Calculated properties

CrPtSe4, sheet; r2SCAN meta-GGA (remark: doubtful: it includes the strain energy of another functional's geometry); alloy formation energy referenced to the corresponding CrSe2 and PtSe2 sheets 32.21 meV per atom